crystal & symmetry & case & method & remark & result \\
\hline
InGeTe$_{3}$ & - & Te-site P in a sheet, x_P = 16.7% & r²SCAN & doubtful & work function 5.51 eV \\
MnVCo$_{4}$Sn$_{6}$ & Immm & - & SevenNet-0 (machine-learned potential) & - & G$_{H}$ 35.97 GPa; Hill Young's modulus E$_{H}$ 98.75 GPa; ω$_{max}$(Γ) of the simulation cell 247.5 cm⁻¹; excess enthalpy over a mechanical mixture of Cmmm MnCo$_{2}$Sn$_{3}$ and Cmmm VCo$_{2}$Sn$_{3}$ -2.200 meV atom⁻¹; Poisson's ratio (Voigt–Reuss–Hill average) 0.373; v$_{L}$ (polycrystal) 4.690 km/s \\
Tl2PtCl5Br & I4mm & - & MACE-MPA-0 (machine-learned potential) & - & lowest ω$_{opt}$(Γ) (< 0 if imaginary) 20.71 cm⁻¹ \\
(11-20)-oriented GaAl$_{3}$P$_{3}$As surface & P3m1 & 5.8 Å thick film & r²SCAN & - & EA 4.42 eV \\